DFT-r2SCAN predicts that the (100) surface of LaCuRhGe2 (I-4m2) (4.2 Å film) has a surface energy per unit area of 1.19 J/m2.
DFT-PBEsol gives Sc4HfN5 (Immm, #71) a mean density of states in a window of roughly ±0.4 eV centred on E_F of 0.138 states/eV per atom.
DFT-HSE06 gives neutral Zn on the Ta site (Zn(Ta)) in Ta2MoZn (P4/mmm, #123) (32-atom supercell, referenced to the pure elements) (remark: doubtful: it includes the strain energy of another functional's geometry) a ΔE_f of 1.26 eV.
DFT-HSE06 predicts that the Ga2Te5 (101) surface (I4/m, #87) (10.3 Å thin film) has an E_vac − E_VBM of 5.62 eV.
DFT-r2SCAN predicts that a substitutional Nb impurity at the Ge site (Nb(Ge)) in L12 Ni3Ge (sublattice concentration 1/8) has a mean density of states in a window of roughly ±0.4 eV centred on E_F of 0.592 states/eV per atom.
DFT-PBEsol predicts that the CaMgP (100) surface (I4/mmm, #139) (4.1 Å thin film) has a surface energy per unit area of 0.84 J/m2.
mTASK predicts that P substituting for N (2-fold site) in AgC2N2H4S (P-1) (1 in 12) has a calculated largest energy gap near the Fermi level of 3.159 eV and a calculated energy gap between occupied and unoccupied states of 3.159 eV.
PET-MAD-S 1.6 (machine-learned potential) predicts that K3Ag5F8 (Amm2, #38) has a formation energy of -1.79 eV atom⁻¹.